DFT results

compound	space group	system	theory	remark	ΔE_sub [eV]
ordered Sn0.3Ge0.1Si0.6	R3m	In substituting for Sn (InSn) (site 2 of 3), 1 out of 12	hybrid DFT (HSE06)	doubtful: it includes the strain energy of another functional's geometry	0.4
Y8P3Te4Se	R-3m	Zr substituting for Y (ZrY) (next to 3 P and 3 Te), 1 out of 16	DFT (r2SCAN)	-	1.2